Calculated properties

HfSn2S6 (P-31m, #162) by rVV10 (remark: without LO-TO splitting) -> highest phonon wavenumber at q = 0 (without LO–TO splitting) 314 1/cm
CsKPbF6 (P3m1), -3% biaxial strain in the (0001) plane by DFT-r2SCAN (remark: without LO-TO splitting) -> highest phonon wavenumber at q = 0 (without LO–TO splitting) 514 1/cm
SnTaAsO6 (P312, #149) by MACE-MPA-0 (machine-learned potential) (remark: without LO-TO splitting) -> highest phonon wavenumber at q = 0 (without LO–TO splitting) 708 1/cm
Na2Bi2O2SSe (P4mm, #99), +0.75% uniaxial strain along [001] by DFT-PBEsol (remark: without LO-TO splitting) -> highest phonon wavenumber at q = 0 (without LO–TO splitting) 436 1/cm